DFT results

- triclinic FrCsBr$_2$Cl$_2$ (space group P-1): DFT (PBEsol) formation energy from the elements -1.45 eV per atom
- orthorhombic TaNbPt (space group Fmmm): r2SCAN meta-GGA formation energy from the elements -0.46 eV per atom
- triclinic Pt$_2$SnPdSe$_8$ (space group P-1): DFT-LDA (remark: doubtful: it includes the strain energy of another functional's geometry) formation energy from the elements -0.36 eV per atom
- triclinic CsSnTe$_3$ (space group P-1): DFT-LDA formation energy from the elements -0.50 eV per atom
- tetragonal Mg$_3$PtZn$_2$ (space group P4/mmm): DFT (PBEsol) formation energy from the elements -0.33 eV per atom
- rhombohedral CaPtBr$_6$ (space group R-3): vdW-DF-cx (remark: doubtful: it includes the strain energy of another functional's geometry) formation energy from the elements -1.13 eV per atom
- LaYAgZn (space group F-43m): DFT (PBEsol) formation energy from the elements -0.27 eV per atom
- tetragonal Na$_2$LiSbS$_4$ (space group P-42m): PET-OMat-S (machine-learned potential) formation energy from the elements -0.78 eV per atom
- Sn5Ge4Si (space group I-4): optB86b-vdW formation energy from the elements 0.05 eV per atom
- ZrTiZn4 (space group F-43m): rVV10 (remark: doubtful: it includes the strain energy of another functional's geometry) formation energy from the elements -0.21 eV per atom
- monoclinic ordered Cs$_{0.5}$K$_{0.5}$SbO$_2$ (space group C2): r2SCAN+rVV10 (remark: doubtful: it includes the strain energy of another functional's geometry) formation energy from the elements -1.70 eV per atom
- hexagonal YAgAs (space group P6$_3$/mmc): RPA@r2SCAN formation energy from the elements -0.74 eV per atom